At the HSE06 level, the (110) Rh5CuAl4 surface (space group P4/mmm, tetragonal) (6.3-Å-thick slab) shows a work function Φ of 4.78 eV.
At the PBEsol level, neutral antisite In on the K sublattice (site 1 of 2) in K2InBiCl6 (space group R3, rhombohedral) (supercell of 30 atoms) shows a calculated max. energy gap near E_F of 2.039 eV and a calculated electronic gap between occupied and empty levels of 2.039 eV.
At the r2SCAN level, MoNiB2 (space group P2_1/m, monoclinic) shows a unit-cell parameter a of 3.688 Å, a cell parameter along the b axis of 3.033 Å, a lattice parameter c of 6.609 Å, a density of 7.977 g/cm^3, a mean nearest-neighbor separation of 1.973 Å and a β (conventional cell) of 97.03 deg.
According to HSE06, Ni substituting for Co in K2AuCoO4 (space group Pm) (1 in 4) has a calculated max. energy gap near E_F of 2.627 eV, a calculated electronic gap between occupied and empty levels of 2.627 eV, a total magnetization of the cell of 7 μ_B and a largest atomic spin magnetic moment of 1.744 μ_B.
According to r2SCAN, the (110) Rb2Ni3S4 surface (space group Fmmm, orthorhombic) (7.5-Å-thick slab) has a work function Φ of 3.84 eV.
At the mBEEF level, a (10-10) thin film of Sc3Ir2In3 (thickness ≈ 13 Å, indices referred to the ordered cell) shows a work function Φ of 3.58 eV.
According to PET-OMat-S (machine-learned potential), a Zr substitutional on vanadium in V2MoIr (space group Fm-3m, cubic) (substitution level 1/16) has a substitutional energy of 0.16 eV.
According to SevenNet-l3i5 (machine-learned potential), the (010) PdCo3SiGe3 surface (space group Cm, monoclinic) (5.4-Å-thick slab) (remark: doubtful: the cell's symmetry or starting geometry may have kept it from a lower structure) has an E_surf of 1.18 J/m².
According to r2SCAN, the (010) Mg2Zn3Al2 surface (space group C2/m, monoclinic) (10.2-Å-thick slab) has an E_surf of 0.98 J/m².
According to r2SCAN+SOC, neutral antisite In on the Pt sublattice (site 2 of 3) in Y2Pt4InGa3 (space group P-4m2, tetragonal) (30-atom cell, chemical potentials of the pure elements) (remark: doubtful: it includes the strain energy of another functional's geometry) has a defect formation energy of 1.69 eV.
At the PBEsol level, the (010) Rb2Au2SeTe surface (space group Amm2, orthorhombic) (14.0-Å-thick slab) (remark: doubtful: the cells may differ in a second way, such as a distortion that only some of them made, so their differences needn't come from the stated change) shows an E_surf of 0.13 J/m².
At the PBEsol level, a neutral Ti-on-Ni antisite in HfTiNi2Cu2In2 (space group P-4m2) (32-atom cell, from the pure elements) shows a defect formation energy of 1.78 eV.